Simulation summary

* a bilayer of WSiGeN4 (N-Si-N-W-N-Ge-N from the bottom) on WSiGeN4 (N-Ge-N-W-N-Si-N from the bottom) sliding from AbBcBbA BcCaCcB to AbBcBbA CaAbAaC stacking, sites lettered from the bottom, anions in capitals: optB86b-vdW (remark: not checked against measurements) shear domain-wall energy per unit length in the FK model 1.601 eV/nm, tensile-type domain boundary energy (Frenkel-Kontorova) 2.687 eV/nm, tensile domain wall width (Frenkel-Kontorova model) 11.34 nm